First-principles data

LAK on r²SCAN geometries run on a-InGaZnO (In:Ga:Zn = 1:3:6), Zn atom (neighbours O at 1.94, 1.97, 1.98, 2.16 and 2.37 Å; nearest metal Zn at 2.91 Å; 4.36 Å from the defect) at an O vacancy holding one H (charge 0; as H on metal; the missing O was bonded to 1 In, 1 Ga and 2 Zn; nearest metals Ga at 1.9 Å, Zn at 2.0 Å, Zn at 2.3 Å, In at 2.8 Å and Ga at 3.6 Å) (remark: a learned potential made the glass; it may ionize in a larger cell; this form is never the stable one in HSE06) finished: net s spin on the atom (in its PAW sphere) = 0.005 electrons, net p spin on the atom (in its PAW sphere) = 0.005 electrons, net d spin on the atom (in its PAW sphere) = 0.002 electrons